Calculated properties

Task: estimate the r²SCAN result for Ag2Au3Mg (Cmmm).
Answer: (ρλ)_max (worst transport axis) 11.5 ×10⁻¹⁶ Ω m²

Task: estimate the r2SCAN+rVV10 result for Ag4GeSb3Te8 (R-3m).
Answer: (ρλ)_max (worst transport axis) 31.5 ×10⁻¹⁶ Ω m²

Q: What does r2SCAN+rVV10 give for PtSe4 (P2_1/c)?
A: The (ρλ)_max (worst transport axis) is 82.3 ×10⁻¹⁶ Ω m².

Task: estimate the r²SCAN result for CoCrH (Pmma).
Answer: (ρλ)_max (worst transport axis) 26.5 ×10⁻¹⁶ Ω m²

Q: What does r²SCAN give for AgCu3Ti8 (P4/mmm)?
A: The (ρλ)_max (worst transport axis) is 34.9 ×10⁻¹⁶ Ω m².

Task: estimate the r²SCAN result for Ir5MoZr6 (Cmmm).
Answer: (ρλ)_max (worst transport axis) 13.6 ×10⁻¹⁶ Ω m²

Task: estimate the r²SCAN result for Pd2Si2Sr (P4/nmm).
Answer: (ρλ)_max (worst transport axis) 35.5 ×10⁻¹⁶ Ω m²

Q: What does r²SCAN give for GaIr2LaSn (P4/nmm)?
A: The (ρλ)_max (worst transport axis) is 21.5 ×10⁻¹⁶ Ω m².